The (10-10) surface plane of wurtzite GaN (8.3 Å film) was studied in PET-OMAD-S (machine-learned potential), where its surface energy equals 1.69 J/m2.